Computed values

## WO<sub>3</sub> (space group P6<sub>3</sub>cm, no. 185)
HSE06 results
theoretical direct gap E<sub>g</sub>^dir: 3.49 eV
ρ: 6.41 g cm⁻³
signed distance to the hull of all other phases (positive above): 9 meV per atom
experiment: WO3 (P21/c): smallest direct gap 3.5 eV (direct optical gap, photoelectrochemical), density 7.27 g/cm³ (X-ray density)